Calculated properties

SiO2(101) (α-cristobalite, 4.9 single silanols/nm²), reaction Zn-O-H* + AlMe3 → Zn-O-AlMe2* + CH4 (next cycle's ligand exchange; following O-H* + ZnMe2 → O-ZnMe* + CH4 and then O-ZnMe* + H2O → O-Zn(OH)* + CH4; the grafted Zn is bonded to one O and one OH of the surface), 1.63 nm² cell / transition-state theory on HSE06-D3(BJ)//r2SCAN+rVV10 with a CCSD(T) cluster correction (remark: r2SCAN+rVV10 missed its lab check on barriers) / decadic logarithm of the unimolecular rate constant (s⁻¹) for reaction of the adsorbed complex at 100 °C: -3.1 / decadic logarithm of the unimolecular rate constant (s⁻¹) for reaction of the adsorbed complex at 200 °C: 0.5 / decadic logarithm of the unimolecular rate constant (s⁻¹) for reaction of the adsorbed complex at 300 °C: 2.8 / decadic logarithm of the unimolecular rate constant (s⁻¹) for reaction of the adsorbed complex at 400 °C: 4.5
otherwise bare Si(001)-(2×1), reaction SiCl2* → SiCl* + Cl* (decomposition of an adsorbed fragment; the group's Cl moves to a surface Si atom that is bonded to its site) bridging neighbouring atoms of two dimers in one row (Si and Si), 2.36 nm² cell / transition-state theory on RPBE//r2SCAN+rVV10 (remark: r2SCAN+rVV10 missed its lab check on barriers; a state with two lone dangling bonds may have a lower, spin-polarized form) / log k (base 10, s⁻¹), 400 °C: 10.3 / log k (base 10, s⁻¹), 600 °C: 10.8 / log k (base 10, s⁻¹), 800 °C: 11.1 / log k (base 10, s⁻¹), 1000 °C: 11.4
hydroxylated α-phase Al2O3(0001) at 15.3 bridging OH per nm², reaction OH* + N2H4 → NHNH2* + H2O (surface group's replacement), 1.37 nm² cell / transition-state theory on RPBE//r2SCAN+rVV10 (remark: not checked against measurements; a higher saddle may lie on the way; the product isn't quite the equation's) / decadic logarithm of the unimolecular rate constant (s⁻¹) for reaction of the adsorbed complex at 100 °C: -17.9 / decadic logarithm of the unimolecular rate constant (s⁻¹) for reaction of the adsorbed complex at 200 °C: -11.2 / decadic logarithm of the unimolecular rate constant (s⁻¹) for reaction of the adsorbed complex at 300 °C: -6.9
bare rutile TiO2(110), reaction NH3 → NH2* + H* (dissociative adsorption), 1.15 nm² cell / transition-state theory on rev-vdW-DF2//r2SCAN+rVV10 (remark: r2SCAN+rVV10 missed its lab check on barriers; sensitive to the slab's thickness) / log k (base 10, s⁻¹) referenced to the adsorbed state, T = 100 °C: 3.5 / log k (base 10, s⁻¹) referenced to the adsorbed state, T = 200 °C: 5.3 / log k (base 10, s⁻¹) referenced to the adsorbed state, T = 300 °C: 6.5 / log k (base 10, s⁻¹) referenced to the adsorbed state, T = 400 °C: 7.3
(0001) face of beta-Si3N4 bearing 6.0 fluorine atoms and 6.0 NH groups per square nanometer, etch step (*N)SiF3 + HF(g) + H2O(g) → *NH + H2O(g) + SiF4(g) (HF breaking the last Si-N back bond, with H2O as the proton's relay; once the site has reacted with 2 HF), 1.50 nm² cell / transition-state theory on HSE06-D3(BJ)//r2SCAN+rVV10 with a ωB97M-V cluster correction (remark: r2SCAN+rVV10 missed its lab check on barriers) / decadic logarithm of the barrier-crossing rate constant in s⁻¹ from the adsorbed state at 25 °C: -11.6 / decadic logarithm of the barrier-crossing rate constant in s⁻¹ from the adsorbed state at 250 °C: -2.2 / decadic logarithm of the barrier-crossing rate constant in s⁻¹ from the adsorbed state at 600 °C: 2.7
bare W(110), reaction F* + SiMe3* → SiMe3F (ligand's removal by a reducing agent's fragment; following SiMe3F → SiMe3* + F*; the grafted Si is bonded to three W of the surface), 1.13 nm² cell / transition-state theory on RPBE//r2SCAN+rVV10 (remark: not checked against measurements) / log k (base 10, s⁻¹), 100 °C: 2.6 / log k (base 10, s⁻¹), 200 °C: 4.9 / log k (base 10, s⁻¹), 300 °C: 6.3 / log k (base 10, s⁻¹), 400 °C: 7.3
Si0.5Ge0.5(100)(2×1) with two H per dimer (one on each atom), etch step (*Ge)(*Si)(*SiH)GeF + HF(g) + H2O(g) → (*Ge)(*SiH)GeF2 + *SiH + H2O(g) (HF breaking the Ge-Si back bond, with H2O as the proton's relay), at the Ge that starts bonded to F at 1.77, Si at 2.40, Si at 2.47 and Ge at 2.44 Å, whose 2.40 Å bond breaks, 1.22 nm² cell / transition-state theory on rev-vdW-DF2//r2SCAN+rVV10 (remark: r2SCAN+rVV10 missed its lab check on barriers; one random arrangement of the alloy) / decadic logarithm of the barrier-crossing rate constant in s⁻¹ from the adsorbed state at 25 °C: -15.1 / decadic logarithm of the barrier-crossing rate constant in s⁻¹ from the adsorbed state at 250 °C: -3.8 / decadic logarithm of the barrier-crossing rate constant in s⁻¹ from the adsorbed state at 600 °C: 2.3
monoclinic HfO2(-111) hydroxylated to 2.3 terminal OH/nm² and 2.3 bridging OH/nm², reaction O-H* + O-AlMe2* → (O)2AlMe* + CH4 (later ligand exchange; following O-H* + AlMe3 → O-AlMe2* + CH4; the grafted Al is bonded to one O and one OH of the surface), 1.31 nm² cell / transition-state theory on rev-vdW-DF2//r2SCAN+rVV10 (remark: r2SCAN+rVV10 missed its lab check on barriers) / log10 of the first-order rate constant for barrier crossing in 1/s at 100 °C: -1.7 / log10 of the first-order rate constant for barrier crossing in 1/s at 200 °C: 1.5 / log10 of the first-order rate constant for barrier crossing in 1/s at 300 °C: 3.6 / log10 of the first-order rate constant for barrier crossing in 1/s at 400 °C: 5.0
otherwise clean Ge(001)-2×1, reaction NH* → N* + H* (decomposition of an adsorbed fragment; the group's H moves to a surface Ge atom that is bonded to its site) bridging neighbouring atoms of two dimers in one row (Ge and Ge), 2.56 nm² cell / transition-state theory on rev-vdW-DF2//r2SCAN+rVV10 (remark: r2SCAN+rVV10 missed its lab check on barriers; the surface rearranged as it relaxed) / log k (base 10, s⁻¹), 300 °C: -4.8 / log k (base 10, s⁻¹), 400 °C: -2.1 / log k (base 10, s⁻¹), 500 °C: -0.1
bare GaAs(110), etch step *AsH2 + *AsH → *As + AsH3(g) (AsH3 forming from AsH2 and a neighbouring AsH; once the site has reacted with 3 HCl), 1.35 nm² cell / transition-state theory on r2SCAN+rVV10 (remark: not checked against measurements; the initial surface may have a lower form; the products lie above the transition state) / log10 of the first-order rate constant (s⁻¹) for crossing the reaction barrier at 25 °C: -11.9 / log10 of the first-order rate constant (s⁻¹) for crossing the reaction barrier at 250 °C: -0.8 / log10 of the first-order rate constant (s⁻¹) for crossing the reaction barrier at 600 °C: 5.2
otherwise H-terminated AlN(0001)-(2×2) with N adatoms, reaction SiH3* + H* → SiH4(g) (recombinative desorption) at an adatom and the nearest rest atom (N-SiH3 and Al-H), 1.00 nm² cell / transition-state theory on RPBE//r2SCAN+rVV10 (remark: r2SCAN+rVV10 missed its lab check on barriers; the products lie above the transition state) / log k (base 10, s⁻¹), 1100 °C: 2.4 / log k (base 10, s⁻¹), 1350 °C: 3.9 / log k (base 10, s⁻¹), 1600 °C: 5.1